Simulation summary

Compound, Symmetry, Case, Theory, Result
ordered ReS0.5Se1.5, P-1, "sheet, 2-layer slab", HSE06+D3, valence band maximum below the vacuum level 5.79 eV
In4Bi3, R-3, "neutral carbon at an interstitial site (C_i), 28-site supercell, μ_In at the In-rich limit", DFT (PBEsol), defect formation energy 2.95 eV
Be3Zn3SiGe5As12, C2, -, PET-MAD-S 1.6 (machine-learned potential), volume 21.1 Å³ per atom
L11 AuCu, -, "platinum on the gold site (Pt_Au), 1-in-16 replacement", optPBE-vdW, density of states within about 0.4 eV of the Fermi energy 0.306 states/eV per atom